At the r²SCAN level, the Pd-doped (10-12)[1-210] symmetric tilt GB in hcp Ru (0.69 nm² per solute atom) (remark: not checked against measurements) shows a surface segregation energy from a substitutional site in bulk Ru, solute at its most stable site on either fracture surface (negative if bound) of -1.27 eV.